[r²SCAN+DMFT at 600 K with a fixed double counting, paramagnetic] Pd5VSe [No. 123], double counting: fixed, bands: r2scan, kelvin: 600: paramagnet's gap by DMFT = 0.0 eV, paramagnet's largest lasting local moment along one axis by DMFT = 1.91 μB, largest instantaneous local moment along one axis by DMFT = 2.47 μB